When the (11$\bar{2}$0) surface plane of ordered Cd$_{0.5}$Zn$_{0.5}$Te in P3m1 (9.0 Å thick layer) is calculated with PBE+D3, the EA is 3.62 eV.
When the neutral indium vacancy (V$_{In}$) in ordered Ga$_{0.25}$In$_{0.75}$N in P$\bar{4}$3m (supercell of 32 atoms) is calculated with r2SCAN meta-GGA, the computed highest occupied to lowest unoccupied eigenvalue gap is 0.162 eV.
We ran GGA-PBE on the (001) surface of WGe2 in I4/mmm (16.4 Å film) and found that its DOS near E$_{F}$ (about ±0.2 eV) is 0.668 states/eV per atom.
We ran GGA-PBE on the (11$\bar{2}$0) surface plane of ordered AlP$_{0.5}$Sb$_{0.5}$ in R3m (4.1 Å thick layer) and found that its computed band gap is 1.87 eV.